Q: What does HSE06 hybrid DFT give for Ga substituting for Ge in CaGeO3 perovskite [Pnma] (1 in 8) (remark: doubtful: a missing or small moment may come from starting with too little spin, or none)?
A: The calculated gap between filled and empty levels is 0.000 eV.